CdTe (F-43m), in compression along [110], other stresses relaxed
functional: PBEsol
remark: not checked against measurements; in r2SCAN an instability sets in before the peak
compressive σ_ideal (Cauchy stress, first peak): 11.3 GPa
engineering compressive strain at the ideal compressive strength: 21 %